Calculated properties

compound & system & method & remark & total in-plane IR intensity per cell (both components added) [km/mol] \\
\hline
clean Si(001)-2×1 & band of the symmetric C-H stretch of CH3 bonded to Si (one mode per cell) at the reacting site after the step SiH3CH3(g) → SiH2CH3* + H* (at the two atoms of one dimer (bare Si and bare Si)), 2.4 nm² cell & DFT-PBEsol & not checked against measurements; the product may have lower forms; rough, from few k-points & 3.4 \\